{"compound": "(010)-oriented Ru3Ga2Al surface", "space_group": "Cmmm", "system": "19.0 Å thin film", "method": "r2SCAN", "N(E) within ~0.2 eV of EF [states/eV per atom]": 0.903}
{"compound": "V4C2PS", "space_group": "P-6m2", "method": "PBEsol", "E_f [eV atom⁻¹]": -0.83}